We ran PBE0-D3(BJ)//ωB97X-D3(BJ) on the gas-phase silylation Rh(hfac)(CO)2 + SiH4 → Rh(SiH3)(CO)2 + Hhfac (Hhfac: hexafluoroacetylacetone (enol), hfac: hexafluoroacetylacetonate) (remark: not checked against measurements) and found that its enthalpy change from reactants to products at 298 K is 101.1 kJ/mol.

When the aqueous cleavage of the B-O bond of B(OH)2-OSi(OH)3 (a cluster model of borosilicate glass) by HF with acetic acid (3 further explicit waters, etchant at 1 mol/L, its parts already together, associative path) is calculated with ωB97M-V/SMD//B3LYP-D4 (remark: this method missed its lab check), the free energy of the pre-reaction complex with respect to the isolated reactants at 25 °C is 12.5 kJ/mol, the G_rel of the 1st TS (forming B–F bond, 25 °C, zero at separated reactants) is 40.4 kJ/mol, the Gibbs free energy of the first intermediate (adduct) relative to the separated reactants at 25 °C is 20.8 kJ/mol, the Gibbs energy ΔG of the 2nd intermediate (addition complex) relative to the infinitely separated reactants at 25 °C is 5.7 kJ/mol, the G(TS3, 2 H transfers) − ΣG(isolated reactants) at 25 °C is 24.7 kJ/mol and the Gibbs energy ΔG at 25 °C of the third intermediate (an adduct) referenced to infinitely separated reactants is 24.7 kJ/mol.

When CHC(O)CC(C)O* + O* -> CC(O)CC(C)O* + OH* on Mo (321) is calculated with RPBE//rev-vdW-DF2, the activation energy relative to the separately adsorbed reactants is 1.77 eV.

When an extra K atom in hydrogenated amorphous silicon carbide (SiC:H) with 42% H (charge +1, mean over cells) is calculated with r²SCAN (remark: the glass is a bond-switching model), the M_tot (initial state of migration) is 0 μ_B, the closest-atom distance from K at the starting site for migration is 2.43 Å and the strain energy of the amorphous host at the initial state of the hop is -0.06 eV.

We ran HSE06 on r2SCAN geometries on an O atom (of a hydroxyl; neighbours Zn at 2.00 Å (which has 5 O), Zn at 2.07 Å (4 O), In at 2.16 Å (6 O); H at 0.994 Å; 0.99 Å from the defect) at interstitial H (charge +1; as a hydroxyl; nearest metals Zn at 2.3 Å, Zn at 2.4 Å, Zn at 2.5 Å, In at 2.5 Å and In at 2.7 Å) in InGaZnO4 with an amorphous structure (remark: such values missed their lab check; a learned potential made the glass) and found that its ¹⁷O QCC (C_Q) is -4.00 MHz and its EFG asymmetry parameter η is 0.22.

When gaseous Ni(N2)⁻ (doublet, in loosely held pieces, anion of: (dinitrogen)nickel) is calculated with ωB97X-D3(BJ), the shortest nickel–nitrogen distance is 4.736 Å.

When the gas-phase reaction BMe2(NH2) → BMe2 + NH2 is calculated with PBE0-D3(BJ) (remark: not checked against measurements), the bond strength as the dissociation enthalpy at T = 298 K is 555.4 kJ/mol and the ΔS(298 K, 1 bar) for the reaction is 179 J/(mol K).

When the aqueous conversion of [Ni(H2PO4)2(H2O)4] (octahedral, triplet, ligand bound by 2 phosphoryl O, protonated at phosphoryl O ×4) to [Ni(H2PO4)2(H2O)3] (octahedral, triplet, ligand bound by 3 phosphoryl O, protonated at phosphoryl O ×4) (balanced by liquid water; ligand, in any protonation state: phosphate) is calculated with ωB97M-V/SMD//B3LYP-D4 with no outer waters (remark: not checked against measurements), the standard Gibbs free energy change at 25 °C is 18.0 kJ/mol.

When the elementary step C2H5* → CH3* + CH2* on Si-terminated RhSi(011) in the MnP structure (b < a < c setting) is calculated with rev-vdW-DF2 (remark: not checked against measurements), the ΔE_r (each adsorbed species calculated separately) is 0.30 eV.

When the reaction [C2H3O2]* + Mo(cht)(CO)3 → [C2H3O2]Mo(cht)(CO)2* + CO (Mo(cht)(CO)3 = tricarbonyl(cycloheptatriene)molybdenum) at a full inhibitor layer of acetic acid (bound by AcOH + NH2* → C2H3O2* + NH3; 4.3 per nm²) on a-Si3N4 with 4.3 NH2/nm² and 4.3 NH/nm² (1.16 nm² cell, gas at 10 Pa) is calculated with transition-state theory on ωB97M-V//r2SCAN+rVV10 (remark: not checked against measurements; an unconfirmed saddle; its edge-sharing tetrahedra may be unusually reactive; one patch of a glass that a learned potential made; the slab has a lower form; with estimated vibrations), the activation energy for reaction out of the adsorbed state from the Arrhenius equation at 250 °C is 1.77 eV, the decadic logarithm of the rate coefficient in s⁻¹ for reaction out of the adsorbed state at 250 °C is -4.0, the log10 of the rate constant of the reverse reaction in s⁻¹ at 250 °C is 7.2 and the log10 of the reactive sticking coefficient at 250 °C is -13.8.

When m-phase Hf0.5Zr0.5O2 (P21/c) with a titanium content of 6.25% of all cations (clamped to the polar phase's (001) plane at 0% biaxial strain, in its own lowest orientation, one quasi-random Hf15Zr15Ti2O64 cell) is calculated with HSE06 on r2SCAN+rVV10 geometries (remark: not checked against measurements), the energy relative to the polar orthorhombic Pca2_1 film is -57.2 meV per formula unit.

When W (Im-3m) (in biaxial tension in (111), equal strains in the plane, free along its normal) is calculated with RPBE (remark: past the first instability in r2SCAN), the average in-plane true stress at 24% biaxial strain is 45.5 GPa.